Computed values

Q: What does LAK on r2SCAN geometries give for an O atom (bonded to 2 In and 1 Ga; 3.31 Å from the defect) at interstitial H (charge +1; as a hydroxyl; nearest metals Zn at 2.6 Å, Zn at 2.6 Å and In at 3.1 Å) in a-InGaZnO4 at a low density of 4.75 g/cm³ (remark: such values missed their lab check; a learned potential made the glass)?
A: The C_Q (e²qQ/h) of ¹⁷O is 3.92 MHz.